Simulation summary

When the (100) facet of orthorhombic intermetallic Ti2Co3Al (Cmmm) (film thickness 8.2 Å) is calculated with r2SCAN (remark: doubtful), the net magnetic moment is 0.2 μB per atom.